{"formula": "pyrite-type platinum dinitride", "case": "+1.6% biaxial strain in the (001) plane", "xc": "PBEsol", "lowest optical phonon at the zone centre (negative if imaginary) [cm⁻¹]": 172.2, "mean electronic relative permittivity": 20.33, "long-wavelength refractive index (mean over directions)": 4.509}
{"formula": "Rb2NaInI2Cl2", "sg": "P2/m", "xc": "HSEsol", "bulk modulus [GPa]": 15}
{"formula": "AlNb4", "sg": "I4/m", "case": "on the lattice of AlW4", "xc": "PBEsol", "density of states within about 0.2 eV of the Fermi level [states/eV per atom]": 0.984}
{"formula": "Mg7S2Se2Te3", "sg": "C2/m", "xc": "HSE06", "calculated band gap [eV]": 1.05}
{"formula": "CoSn2 (cobalt distannide)", "sg": "I4/mcm", "xc": "vdW-DF3-opt1", "density of states within about 0.2 eV of the Fermi level [states/eV per atom]": 0.515}
{"formula": "Ta3TiCo2", "sg": "Fmm2", "xc": "HSE06", "volume [Å³ per atom]": 15.0}
{"formula": "PbZn4S4Te", "sg": "R3m", "xc": "LDA", "calculated band gap [eV]": 0.00}
{"formula": "Ge3SiO8", "sg": "Cmmm", "xc": "r2SCAN", "remark": "without LO-TO splitting", "top optical phonon [cm⁻¹]": 881}
{"formula": "Ba2Sr2P2O", "sg": "I4/mmm", "xc": "vdW-DF2", "volume [Å³ per atom]": 30.5}
{"formula": "AgMnO2", "sg": "C2/m", "case": "-1% biaxial strain in the (100) plane", "xc": "PBEsol", "remark": "not the ground state", "density of states within about 0.2 eV of the Fermi level [states/eV per atom]": 0.151, "mean Fermi velocity [10⁵ m/s]": 2.114, "spin polarisation near the Fermi level [%]": 17.07, "largest spin moment on one atom [μB]": 3.296, "energy relative to the unstrained cell [meV/atom]": 1.403, "mean in-plane stress, positive in tension [GPa]": -1.984}
{"formula": "Ra3SrSe4", "sg": "Cmmm", "case": "on the lattice of Ra3SrS4", "xc": "r2SCAN", "static permittivity": 10.8}
{"formula": "Ga3Al2As3P2", "sg": "Cm", "xc": "r²SCAN+D3(BJ)-ATM+SOC", "calculated smallest direct gap [eV]": 1.744}
{"formula": "Nb3Ru4Cu", "sg": "I4/mmm", "xc": "HSE06", "calculated band gap [eV]": 0.00}
{"formula": "ordered Hg0.25Zn0.75Se0.25Te0.75", "sg": "R3m", "case": "on the lattice of HgZn3STe3", "xc": "r2SCAN", "lowest optical phonon at the zone centre (negative if imaginary) [cm⁻¹]": 19.11}
{"formula": "Cu2CdSnS2Se2", "sg": "C2", "case": "+1.5% biaxial strain in the (001) plane", "xc": "PET-OMAD-S (machine-learned potential)", "remark": "without LO-TO splitting", "top optical phonon [cm⁻¹]": 306}
{"formula": "HfSiC2", "sg": "Pmc21", "case": "-2.4% biaxial strain in the (001) plane", "xc": "PBEsol", "remark": "doubtful: the gap is so narrow that the bands may be crossed or inverted", "calculated smallest direct gap [eV]": 0.223}
{"formula": "ilmenite cadmium metastannate", "case": "-0.75% uniaxial strain along [11-20]", "xc": "HSE06", "volume [Å³ per atom]": 13.0}
{"formula": "SnPt2S4Se2", "sg": "P3m1", "case": "-1.5% uniaxial strain along [1-100]", "xc": "rVV10", "energy relative to the unstrained cell [meV/atom]": 1.859, "uniaxial stress, positive in tension [GPa]": -1.845}
{"formula": "CoNi2Cd3", "sg": "P4/mmm", "xc": "PBEsol", "energy of formation [eV per atom]": 0.16}
{"formula": "ordered Sr0.5Ca0.5RuP", "sg": "Imma", "xc": "r²SCAN+SOC", "calculated band gap [eV]": 0.00}
{"formula": "ScTlSnBr6", "sg": "P312", "case": "+0.75% uniaxial strain along [1-100]", "xc": "r2SCAN", "volume [Å³ per atom]": 36.4}
{"formula": "CdZn3S4", "sg": "Amm2", "xc": "PET-OMat-S+D3(BJ) (machine-learned potential)", "mean lattice thermal conductivity at 300 K [W/(m K)]": 4.779, "mean lattice thermal conductivity at 300 K with a single isotope of each element [W/(m K)]": 4.891}
{"formula": "CsLiSe", "sg": "P42/mmc", "xc": "HSE06", "energy of formation [eV per atom]": -0.83}
{"formula": "YVOSe2", "sg": "C2/m", "xc": "HSE06", "energy of formation [eV per atom]": -2.22}